Computed values

r2SCAN+rVV10 gives LiCu$_{2}$B$_{3}$S$_{6}$ in I$\bar{4}$2d, tetragonal a modulus of rigidity (G) of 59 GPa and an elastic modulus (E) of 150 GPa.

r2SCAN meta-GGA gives ReAl$_{2}$ in I4/mmm, tetragonal a modulus of rigidity (G) of 81 GPa and an elastic modulus (E) of 212 GPa.

r2SCAN meta-GGA predicts that Mg$_{2}$SnSe$_{3}$ in C2/c, monoclinic has a modulus of rigidity (G) of 35 GPa and an elastic modulus (E) of 87 GPa.

r2SCAN meta-GGA gives Hf$_{2}$NbC$_{2}$N in Immm, orthorhombic a modulus of rigidity (G) of 200 GPa and an elastic modulus (E) of 483 GPa.

r2SCAN+rVV10 gives Sn$_{2}$Nb$_{2}$O$_{7}$ in P$\bar{1}$, triclinic a modulus of rigidity (G) of 46 GPa and an elastic modulus (E) of 114 GPa.

r2SCAN+rVV10 predicts that CdIn$_{2}$SnP$_{4}$ in I$\bar{4}$2m, tetragonal has a modulus of rigidity (G) of 32 GPa and an elastic modulus (E) of 84 GPa.

r2SCAN meta-GGA predicts that Na$_{7}$AgSi$_{4}$O$_{12}$ in P1, triclinic has a modulus of rigidity (G) of 35 GPa and an elastic modulus (E) of 91 GPa.

r2SCAN meta-GGA gives Ti3Te2O12 in P312 a modulus of rigidity (G) of 68 GPa and an elastic modulus (E) of 174 GPa.

r2SCAN meta-GGA predicts that LuV$_{30}$C$_{30}$H in R$\bar{3}$, rhombohedral has a modulus of rigidity (G) of 205 GPa and an elastic modulus (E) of 499 GPa.

r2SCAN meta-GGA gives In$_{2}$HfN$_{2}$ in P$\bar{3}$m1, trigonal a modulus of rigidity (G) of 27 GPa and an elastic modulus (E) of 68 GPa.

r2SCAN meta-GGA predicts that Ba$_{5}$ScNb$_{15}$O$_{23}$F$_{2}$ in I4mm, tetragonal has a modulus of rigidity (G) of 91 GPa and an elastic modulus (E) of 229 GPa.

r2SCAN+rVV10 predicts that LiScU$_{2}$O$_{4}$Cl$_{8}$ in C2, monoclinic has a modulus of rigidity (G) of 7 GPa and an elastic modulus (E) of 18 GPa.

r2SCAN meta-GGA gives Mg2RhCuSb2 in P-4m2 a modulus of rigidity (G) of 42 GPa and an elastic modulus (E) of 110 GPa.

r2SCAN meta-GGA gives ZrMnAl in Cmcm, orthorhombic a modulus of rigidity (G) of 77 GPa and an elastic modulus (E) of 183 GPa.

r2SCAN meta-GGA gives Sc$_{14}$ThN$_{15}$ in I4/m, tetragonal a modulus of rigidity (G) of 149 GPa and an elastic modulus (E) of 359 GPa.

r2SCAN meta-GGA gives Mg5SeS4 in R3m a modulus of rigidity (G) of 47 GPa and an elastic modulus (E) of 117 GPa.